When the initial uptake of tricarbonyl(trimethylenemethane)ruthenium after the inhibitor (dimethylamino)trimethylsilane (100 Pa; a layer with a one-molecule gap in each cell wherever it stays, which leaves SiOCH with none) on bare Ru(0001) versus methylated amorphous SiO2 (a model of SiOCH), with 2.8 Si-CH3 and 1.4 OH per nm² (precursor at 10 Pa) is calculated with transition-state theory on rev-vdW-DF2//r2SCAN+rVV10 (no better than guessing on published processes) (remark: this method missed its lab check on sticking probabilities; first steps on ideal surfaces, not a film's selectivity; one patch of a glass that a learned potential made; the slab may have a lower form; this approach missed its lab check on selectivity; uptake on Ru(0001) may be too high; uptake on SiOCH may be too low), the base-10 logarithm of the uptake rate on Ru(0001) relative to SiOCH at 150 °C is 11.3.